DFT results

Q: What does optB88-vdW//r2SCAN+rVV10 give for TiCl4 adsorbed on a full inhibitor layer of acetylacetone (enol) (bound by Hacac → C5H7O2* + ½ H2; 3.4 per nm²) on pristine (100) surface of TiN (1.78 nm² cell) (remark: not checked against measurements; the adsorbed precursor is ionized, so this holds only at about one per cell)?
A: The adsorption energy of the intact molecule, negative when bound is -0.98 eV.

Q: What does optB88-vdW//r2SCAN+rVV10 give for dicarbonyl(methylcyclopentadienyl)(nitrosyl)molybdenum adsorbed on a full inhibitor layer of acetic acid (bound by AcOH → C2H3O2* + ½ H2; 7.4 per nm²), less one molecule per cell, on bare W(110) surface (1.48 nm² cell) (remark: not checked against measurements)?
A: The adsorption energy of the intact molecule, negative when bound is -0.62 eV.

Task: estimate the HSE06-D3(BJ)//r2SCAN+rVV10 result for (cyclopentadienyl)tris(dimethylamido)hafnium adsorbed on a full inhibitor layer of (dimethylamino)trimethylsilane (bound by SiMe3(NMe2) + H* → SiC3H9* + C2H7N; 2.8 per nm²) on amorphous SiO2 film surface with an areal OH density of 4.1/nm² (1.45 nm² cell) (remark: not checked against measurements; one patch of a glass that a learned potential made; the slab has a lower form).
Answer: adsorption energy of the intact molecule, negative when bound -0.68 eV

Q: What does optB88-vdW//r2SCAN+rVV10 give for (benzene)(1,3-cyclohexadiene)ruthenium adsorbed on bare Mo(110) surface (1.12 nm² cell) (remark: not checked against measurements; crowded by its periodic images; the adsorbed molecule has a nearly broken bond)?
A: The adsorption energy of the intact molecule, negative when bound is -4.54 eV.

Q: What does r2SCAN+rVV10 give for H2 adsorbed on bare Ru(10-10) surface (0.92 nm² cell) (remark: r2SCAN+rVV10's magnetism here may be an artefact; the adsorbed molecule has a nearly broken bond)?
A: The adsorption energy of the intact molecule, negative when bound is -0.73 eV.

Task: estimate the HSE06-D3(BJ)//r2SCAN+rVV10 result for (cyclopentadienyl)tris(dimethylamido)hafnium adsorbed on a full inhibitor layer of hexafluoroacetylacetone (enol) (bound by Hhfac + OH* → C5HO2F6* + H2O; 2.5 per nm²) on amorphous HfO2 film surface with an areal OH density of 6.7/nm² (1.19 nm² cell) (remark: not checked against measurements; one patch of a glass that a learned potential made).
Answer: adsorption energy of the intact molecule, negative when bound -0.61 eV

Task: estimate the rev-vdW-DF2//r2SCAN+rVV10 result for bis(2,4-dimethylpentadienyl)ruthenium adsorbed on amorphous Ta2O5 with 4.7 OH per nm² (1.27 nm² cell) (remark: not checked against measurements; one patch of a glass that a learned potential made; the slab has a lower form).
Answer: adsorption energy of the intact molecule, negative when bound -1.12 eV

Task: estimate the rev-vdW-DF2//r2SCAN+rVV10 result for Ge2H6 adsorbed on silicon (100) surface, 2×1 dimer reconstruction, with one hydrogen atom on each dimer atom (1.18 nm² cell) (remark: not checked against measurements).
Answer: adsorption energy of the intact molecule, negative when bound -0.35 eV

Task: estimate the optB88-vdW//r2SCAN+rVV10 result for H2 adsorbed on amorphous Si3N4 with 4.3 NH2 and 4.3 NH per nm², carrying the product of N-H* + MoCl5 → N-MoCl4* + HCl (1.16 nm² cell) (remark: not checked against measurements; one patch of a glass that a learned potential made; the precursor's own reaction is doubtful; the slab has a lower form).
Answer: adsorption energy of the intact molecule, negative when bound -0.11 eV

Q: What does HSE06-D3(BJ)//r2SCAN+rVV10 give for tricarbonyl(trimethylenemethane)ruthenium adsorbed on Al2O3 (amorphous, 7.2 surface F per nm²) (1.11 nm² cell) (remark: not checked against measurements; one patch of a glass that a learned potential made; the slab has a lower form)?
A: The adsorption energy of the intact molecule, negative when bound is -1.12 eV.

Task: estimate the optB88-vdW//r2SCAN+rVV10 result for methanesulfonic acid adsorbed on bare Cu(111) surface (0.88 nm² cell) (remark: not checked against measurements).
Answer: adsorption energy of the intact molecule, negative when bound -0.59 eV

Q: What does rev-vdW-DF2//r2SCAN+rVV10 give for HfCl4 adsorbed on a full inhibitor layer of butanethiol (bound by BuSH → C4H9S* + H*; 4.4 per nm²) on bare NiSi(010), in the setting Pnma, whose b is the shortest axis (1.13 nm² cell) (remark: not checked against measurements; the slab has a lower form)?
A: The adsorption energy of the intact molecule, negative when bound is -0.55 eV.